Within r²SCAN, from the Fermi surface, AgRhZr4 in P4/mmm is found to have a mean plasma frequency of 3.57 eV.
CHf3S3 in P2_1/m was studied in r²SCAN+rVV10, from the Fermi surface, where its mean plasma frequency equals 2.43 eV.
Within r²SCAN, from the Fermi surface, Hf4N4Y in I4/m is found to have a mean plasma frequency of 4.24 eV.
Tc3Ti5 in P4/mmm was studied in r²SCAN, from the Fermi surface, where its mean plasma frequency equals 3.89 eV.
Within r²SCAN, from the Fermi surface, MnP-type IrSi is found to have a mean plasma frequency of 3.88 eV.
ordered Hf0.5Zr0.5Mo in Fm-3m was studied in r²SCAN, from the Fermi surface, where its mean plasma frequency equals 7.90 eV.
TiP-type AsHf was studied in r²SCAN+rVV10, from the Fermi surface, where its mean plasma frequency equals 3.06 eV.
GeSc2Te in R-3m was studied in r²SCAN, from the Fermi surface, where its mean plasma frequency equals 2.18 eV.
Within r²SCAN, from the Fermi surface, Bi3O5 in C2/m is found to have a mean plasma frequency of 2.29 eV.
TlMo6O17 in P-3m1 was studied in r²SCAN, from the Fermi surface, where its mean plasma frequency equals 2.38 eV.
CNTa2 in P4/mmm was studied in r²SCAN, from the Fermi surface, where its mean plasma frequency equals 9.39 eV.
Within r²SCAN, from the Fermi surface, Hf2Te3 in R-3 is found to have a mean plasma frequency of 2.65 eV.
Within r²SCAN+rVV10, from the Fermi surface, L10 PdPt in P4/mmm is found to have a mean plasma frequency of 7.51 eV.
Within r²SCAN, from the Fermi surface, Nb2Te in C2/m is found to have a mean plasma frequency of 2.15 eV.
Al3Co4Ti in I4/mmm was studied in r²SCAN, from the Fermi surface, where its mean plasma frequency equals 3.90 eV.
Within r²SCAN, from the Fermi surface, Ba8O7 in Fm-3m is found to have a mean plasma frequency of 2.46 eV.
Within r²SCAN, from the Fermi surface, Al3CNb3 in Fd-3m is found to have a mean plasma frequency of 2.55 eV.
Within r²SCAN, from the Fermi surface, L12 TiPt3 in Pm-3m is found to have a mean plasma frequency of 2.46 eV.
Sr2Rh3Sn in R-3m was studied in r²SCAN, from the Fermi surface, where its mean plasma frequency equals 3.87 eV.
Within r²SCAN, from the Fermi surface, Hf3ZrN4 in R-3m is found to have a mean plasma frequency of 8.00 eV.
Ag2CaGa in Pnma was studied in r²SCAN, from the Fermi surface, where its mean plasma frequency equals 2.87 eV.
Within r²SCAN+rVV10, from the Fermi surface, In3S2Te2 in C2/m is found to have a mean plasma frequency of 3.38 eV.
In5Te6 in C2/m was studied in r²SCAN+rVV10, from the Fermi surface, where its mean plasma frequency equals 4.01 eV.
Within r²SCAN, from the Fermi surface, CsRh4Sb12 in Im-3 is found to have a mean plasma frequency of 1.69 eV.
Within r²SCAN, from the Fermi surface, As3SeZr2 in P4mm is found to have a mean plasma frequency of 4.79 eV.
Se3Sn2Tl in P-3m1 was studied in r²SCAN+rVV10, from the Fermi surface, where its mean plasma frequency equals 3.66 eV.
Within r²SCAN+rVV10, from the Fermi surface, MgPd2 in Cmcm is found to have a mean plasma frequency of 5.05 eV.
Within r²SCAN, from the Fermi surface, Ga2NV4 in I4_1/amd is found to have a mean plasma frequency of 1.99 eV.
NbPd2Te3 in P2_1/m was studied in r²SCAN+rVV10, from the Fermi surface, where its mean plasma frequency equals 2.26 eV.
Within r²SCAN+rVV10, from the Fermi surface, Hf3NZn in Pm-3m is found to have a mean plasma frequency of 4.03 eV.
BNb2Ru6 in Fm-3m was studied in r²SCAN+rVV10, from the Fermi surface, where its mean plasma frequency equals 4.93 eV.
Be4ReV in F-43m was studied in r²SCAN, from the Fermi surface, where its mean plasma frequency equals 1.92 eV.